Computed values

tetragonal HfO₂ by GGA-PBEsol → energy relative to the Pca21 structure 25.08 meV/atom